We ran r2SCAN+rVV10 on the (010) surface of SrNb6O16 (space group Amm2) (remark: a learned potential puts a cut that couldn't be used 0.30 J/m² lower; the crystal distorts in a learned potential) and found that its electron affinity at the semilocal level is 4.22 eV and its E$_{vac}$ − E$_{VBM}$ (semilocal DFT) is 6.42 eV.
We ran r2SCAN+rVV10 on the (11-20) surface of AgCl (space group P63/mmc) (remark: about 1.0 eV less on a face of like energy) and found that its electron affinity at the semilocal level is 5.41 eV and its E$_{vac}$ − E$_{VBM}$ (semilocal DFT) is 7.10 eV. In the lab, AgCl (Fm-3m) shows an electron affinity of 3 eV and an ionisation energy of 6 eV (photoemission threshold).
We ran r2SCAN+rVV10 on the (11-20) face of rhombohedral Rb$_{2}$Na$_{4}$Ba$_{6}$Sr$_{3}$Te$_{12}$ (space group R3) and found that its electron affinity at the semilocal level is 1.70 eV and its E$_{vac}$ − E$_{VBM}$ (semilocal DFT) is 4.42 eV.
When the (0 0 1) face of orthorhombic K$_{2}$SeS$_{4}$ (space group P2$_{1}$2$_{1}$2$_{1}$) is calculated with r2SCAN+rVV10, the electron affinity at the semilocal level is 2.69 eV and the E$_{vac}$ − E$_{VBM}$ (semilocal DFT) is 4.38 eV.